1. hexagonal BaNi2Zn3Al6 (P6/mmm, hexagonal): PBEsol calculated band gap 0.00 eV
2. defect chalcopyrite HgGa2S4: r²SCAN magnetic moment 0.00 μB/atom
3. rhombohedral Tl2O (R-3m, rhombohedral): HSE06+D3 calculated band gap 0.90 eV
4. monoclinic AgPbMgF5 (P2_1/c, monoclinic): r²SCAN volume 13.3 Å³/atom
5. ThHg6 (P4/mmm): r²SCAN formation energy -0.17 eV/atom
6. cubic BiPdS (P2_13, cubic): isotropic Eliashberg theory in PBEsol superconducting temperature by isotropic Eliashberg theory 0.3 K
7. orthorhombic K2PtAs2 (Cmcm, orthorhombic): r2SCAN+rVV10 volume 27.3 Å³/atom
8. cubic PtBeGe (F-43m, cubic): PBE magnetic moment 0.00 μB/atom